Simulation summary

hexagonal cadmium(II) selenide by PBEsol => lowest Γ-point phonon frequency excluding acoustic modes (imaginary reported as negative) 29.82 cm^-1
2H-AuAlO₂ by PBEsol => lowest Γ-point phonon frequency excluding acoustic modes (imaginary reported as negative) 58.40 cm^-1, average high-frequency dielectric constant 8.736, long-wavelength index of refraction (isotropic average) 2.956
magnesium aluminium oxide (space group Imma), biaxial ε_∥ = -1.2%, (010) plane by PET-OMat-S (machine-learned potential) => lowest Γ-point phonon frequency excluding acoustic modes (imaginary reported as negative) 225.3 cm^-1
ordered In₀.₅Ga₀.₅P (space group P3m1), biaxial ε_∥ = +2.4%, (0001) plane by PET-MAD-S 1.6 (machine-learned potential) => lowest Γ-point phonon frequency excluding acoustic modes (imaginary reported as negative) 68.07 cm^-1
Al2AsN (space group P4/mmm), -3% uniaxial strain along [100] by PET-MAD-S 1.6 (machine-learned potential) => lowest Γ-point phonon frequency excluding acoustic modes (imaginary reported as negative) -355.0 cm^-1
Fe₂Co₃Pd₃ (space group Pmmm) by MACE-MPA-0 (machine-learned potential) => lowest Γ-point phonon frequency excluding acoustic modes (imaginary reported as negative) 104.7 cm^-1
Al₂NP (space group P3m1) by PET-MAD-S 1.6 (machine-learned potential) => lowest Γ-point phonon frequency excluding acoustic modes (imaginary reported as negative) 170.8 cm^-1
Ta₃WSe₈ (space group Cmmm) by PET-OMAD-S (machine-learned potential) => lowest Γ-point phonon frequency excluding acoustic modes (imaginary reported as negative) -79.95 cm^-1